Calculated properties

* Au4 Ba1 O4 Sr1 (space group #119): MACE-MPA-0 (machine-learned potential) (remark: doubtful: the cell and its end members may not have kept one structure) energy relative to the composition-weighted average of BaAu2O2 and SrAu2O2 in their I41/amd forms 7.282 meV/atom